DFT results

We ran MACE-MPA-0+D3(BJ) (machine-learned potential) on Ga3P2As in P3m1 (-3% biaxial strain in the (0001) plane) and found that its volume per atom is 20.2 A^3/atom.
We ran PET-OMat-S (machine-learned potential) on Mo6CuAg in No. 200 and found that its bulk modulus B is 198 GPa.